At the HSE06 at r²SCAN's lattice level, N on a lattice site (N_C) in cubic C [Fd-3m] (trigonal C_3v center, charge q = 0) shows a mean distance from N to 3 C neighbours (for the defect's N) of 1.470 Å.